DFT results

Q: What does PBEsol on r²SCAN+rVV10 geometries give for the Ca-on-Li substitutional defect at the 180° ferroelectric domain wall parallel to (11-20) in R3c LiNbO3 (Y-wall geometry, charge state +1, defect at (0.25, 0.25, 0.25) in the paraelectric parent's rhombohedral setting, one defect per 82 Å² of wall area) (remark: not checked against measurements)?
A: The barrier for the same area of wall without the defect is 0.172 eV.

Q: What does PBEsol on HSE06 geometries give for Fe on Si's site in Si2N2O in Cmc21 (charge 0, spin 2, about C1 symmetry, nucleus: N with 2 Si at 1.73 Å and 1 Fe at 1.81 Å, 1.81 Å from the atom with the most spin)?
A: The isotropic ¹⁴N hyperfine coupling a is 3.56 MHz, the axial ¹⁴N hyperfine coupling b (A∥ = a + 2b) is -1.35 MHz and the net spin on the atom (in its Voronoi cell) is 0.143 electrons.

Q: What does optB88-vdW//rev-vdW-DF2 give for the reaction O2* → 2 O* on Ru(0001) precovered with 5.9 O per nm² (1.02 nm² cell) (remark: not checked against measurements)?
A: The reaction energy (each species adsorbed separately) is -2.78 eV.

Task: estimate the PW6B95-D3(BJ)//ωB97X-D3(BJ) result for the reactant complex of the gas-phase abstraction NbF5 + SiCl3 → NbF4 + SiCl3F (doublet) (remark: not checked against measurements).
Answer: enthalpy at 298 K relative to the separated reactants -19.6 kJ/mol

Q: What does HSE06 ΔSCF on r²SCAN+rVV10 geometries give for a C atom (in C3H6O2; bonded to 3 H and C) of reacted EtCOOH (inserted into a surface Si-Si bond) on Si(100)-(2×1), with one H on each dimer atom (coverage 0.85 per nm²) (remark: not checked against measurements; other products may be lower)?
A: The core-level C 1s binding-energy shift (relative to C bonded to 3 H and C in gaseous EtCOOH) is -0.99 eV.

Task: estimate the r²SCAN+rVV10 result for the reaction NH2* + Hthd → thd* + NH3 (Hthd = 2,2,6,6-tetramethyl-3,5-heptanedione (enol)) on amorphous Si3N4 film surface with NH2 and NH site densities of 4.3 and 4.3 nm⁻², respectively (2.33 nm² of surface per supercell) (remark: this method missed its lab check on barriers; a higher saddle may lie on the way; its edge-sharing tetrahedra may be unusually reactive; one patch of a glass that a learned potential made; the slab has a lower form).
Answer: activation barrier (from the adsorbed state) 1.07 eV and transition-state energy (relative to the separated reactants) 0.21 eV

Q: What does detailed balance with unit sticking on rev-vdW-DF2 give for SiCl2 adspecies on the Si termination of Mo5Si3(110) (remark: this method missed its lab check on binding energies)?
A: The log10 of the desorption rate constant in s⁻¹ (200 °C) is -9.5, the log10 of the desorption rate constant in s⁻¹ (300 °C) is -5.0 and the log10 of the desorption rate constant in s⁻¹ (400 °C) is -1.8.

Task: estimate the ωB97M-V//ωB97X-D3(BJ) result for the dissociative attachment of a free electron to LaI3 (gas phase, products LaI2⁻ and I) (remark: not checked against measurements).
Answer: thermochemical threshold energy at 0 K 2.29 eV

Task: estimate the dielectric-dependent range-separated hybrid r²SCAN result for Se on Sn's site in free-standing monolayer 1T-SnSe2 (remark: such values missed their lab check).
Answer: transition level above valence band (0/-1) 2.41 eV, transition level below conduction band (0/-1) -0.05 eV and transition level relative to the vacuum level (0/-1) -4.64 eV

Q: What does r2SCAN meta-GGA give for polar orthorhombic (Pca21) Hf0.5Zr0.5O2 with Mg on 3.12% of the cation sites and compensating vacancies on 1.56% of the O sites (clamped to the polar phase's (111) plane at +2% biaxial strain, in its own lowest orientation, one quasi-random Zr16Hf15MgO63 cell) (remark: not checked against measurements)?
A: The energy relative to the polar Pca21 film is 0.0 meV per formula unit.

Q: What does ωB97M-V/SMD//B3LYP-D4 give for the fourth transition state in the aqueous cleavage of the Ge-O bond of GeF3-OSiH3 (a cluster model of SiGe's oxide) by H2O2 (keeping its O-O bond) (3 further explicit waters, etchant at 1 mol/L, associative path; at this point: Ge-O breaks)?
A: The intrinsic atomic orbital charge on the central Ge is 1.88 e and the intrinsic atomic orbital charge on the leaving O is -0.88 e.

Q: What does PBE0-D3(BJ)//ωB97X-D3(BJ) give for the gas-phase dissociative electron attachment e⁻ + InMe2(OCH2CF3) → InMe2 + OCH2CF3⁻ (remark: not checked against measurements)?
A: The thermochemical threshold energy at 0 K is 1.16 eV.

Task: estimate the optB88-vdW//rev-vdW-DF2 result for RuCl4(ad) + Al(N(CH3)2)3(ad) → RuCl3(ad) + Al(N(CH3)2)3Cl(ad) on RuAl(100) (Al-terminated) (remark: this method puts whole depositions too far uphill; a bond is so stretched that an adsorbate may be little more than its pieces).
Answer: reaction energy (each species adsorbed separately) -0.41 eV

Q: What does r²SCAN+rVV10 give for near-interface oxygen vacancy in a-HfO2/a-InGa3Zn2O8 (5.5 Å into the amorphous HfO2 from interface 2, total charge 0, reaction: the O vacancy + H2 → 2 H on its cations) (remark: one path at one site in one model; the start was held apart, and is no minimum; the H2 is bound to the site; may include a change elsewhere in the stack; not checked against measurements)?
A: The reaction energy (final less initial state) is -2.07 eV.

Q: What does r²SCAN+rVV10 give for initially clean amorphous HfO2 after adsorption of 5.0 HBr/nm² (periodic surface cell, 1.20 nm² in area) (remark: a rebuilt layer, which a real surface needn't reach; one patch of a glass that a learned potential made)?
A: The number of broken back bonds in the cell is 6.

Task: estimate the DFT-LDA result for wurtzite-type AlN substituted with magnesium on 6.25% of the cation sites and compensating nitrogen vacancies on 2.08% of the nitrogen sites (fully relaxed, single Al45Mg3N47 SQS) (remark: not checked against measurements).
Answer: lattice constant a 3.113 Å and lattice constant c 4.959 Å

Q: What does r²SCAN+rVV10 give for a coherent epitaxial Mo layer on the clean θ-TaN(0001) surface with Ta as the outermost substrate layer?
A: The lower principal misfit strain (positive if stretched) (against its own bcc (110)) is -6.8 %, the higher principal misfit strain (positive if stretched) (against its own bcc (110)) is 14.2 % and the biaxial misfit strain (positive if stretched) (against fcc (111) at the same volume per atom) is 4.6 %.

Q: What does r2SCAN meta-GGA give for an O atom (neighbours Ga at 1.87 Å (which has 4 O), Zn at 1.92 Å (3 O), Ga at 2.08 Å (5 O), Zn at 2.36 Å (4 O); 3.15 Å from the defect) at an O vacancy holding one H (charge 0; as H on metal; the missing O was bonded to 2 Ga and 1 Zn; nearest metals Ga at 1.7 Å, Ga at 2.0 Å, Zn at 2.2 Å, Ga at 3.3 Å and Ga at 3.3 Å) in amorphous 1:4:1 indium-gallium-zinc oxide (remark: not checked against measurements; a learned potential made the glass; it may ionize in a larger cell; this form is never the stable one in HSE06)?
A: The isotropic ¹⁷O hyperfine coupling is -75.4 MHz, the principal ¹⁷O hyperfine value (smallest in size) is -66.7 MHz, the principal ¹⁷O hyperfine value (middle in size) is -67.1 MHz and the principal ¹⁷O hyperfine value (largest in size) is -92.3 MHz.

Q: What does r²SCAN+rVV10 give for a free-standing (11-20) film of 6 cation layers cut from α (corundum, R-3c) Al2O3 (indexed on a 4.8 × 4.8 × 13.0 Å cell, with 1 H2O taken up on each face per 36 Å² cell) (remark: not checked against measurements)?
A: The mean bond length of O bound to 3 cations (at the surface) is 1.84 Å, the mean Bader charge of O bound to 3 cations (at the surface) is -1.65 e, the mean bond length of O bound to 4 cations (at the surface) is 1.93 Å, the mean Bader charge of O bound to 4 cations (at the surface) is -1.68 e, the mean bond length of OH bound to 2 cations (at the surface) is 1.87 Å and the mean Bader charge of OH bound to 2 cations (at the surface) is -0.85 e.

Task: estimate the ωB97M-V//ωB97X-D3(BJ) result for the gas-phase fragmentation Ir(NO)⁺ → NO⁺ + Ir (remark: not checked against measurements; unsure, as CCSD(T) disagrees; includes a large, rough spin-orbit shift; the double hybrid and the other functionals disagree).
Answer: dissociation energy at 0 K 3.64 eV

Task: estimate the LAK on r²SCAN geometries result for an O atom (neighbours Zn at 1.99 Å (which has 3 O), Zn at 2.00 Å (4 O), Zn at 2.03 Å (4 O), In at 2.10 Å (5 O); 3.02 Å from the defect) at interstitial H (charge -1; as H on metal; nearest metals Zn at 1.7 Å, Zn at 1.7 Å, In at 2.8 Å, Ga at 3.0 Å and Zn at 3.4 Å) in amorphous 1:1:4 indium-gallium-zinc oxide (remark: such values missed their lab check; a learned potential made the glass; usually not the lowest form at this charge).
Answer: quadrupole coupling C_Q of ¹⁷O 2.61 MHz and field-gradient asymmetry η 0.47

Task: estimate the RPBE on r²SCAN geometries result for the coherent twin boundary through the anions on (111) in titanium monocarbide in Fm-3m (remark: not checked against measurements).
Answer: fault energy 1557 mJ/m²

Q: What does a mean-field microkinetic model on optB88-vdW//rev-vdW-DF2 (worse than guessing on published processes) give for thermal atomic layer deposition of MoSi2 from Mo(C6H6)2 followed by SiH3Cl on the Si-terminated (112) surface of tetragonal MoSi2 (doses: 10 Pa for 2 s then 100 Pa for 10 s, with 5 s purges) (remark: this model missed its lab check; the model has no sink for the precursor's carbon, so any that stays limits growth; some by-products' volatility is assumed; saturation is unsure, as dense layers rebuild the surface; no growth of MoSi2, with solid SiC favoured; that may be false, as this functional puts deposition too far uphill; the lack of growth may be false, as a ligand can't leave in the model)?
A: The net Mo growth per cycle (100 °C) is 0.00 atoms/nm² and the net Si growth per cycle (100 °C) is 0.00 atoms/nm².

Q: What does r2SCAN meta-GGA give for rock-salt AlN doped with 8.33 at.% La (cation basis) (fully relaxed, single Al44La4N48 SQS) (remark: not checked against measurements)?
A: The lattice constant a is 4.224 Å.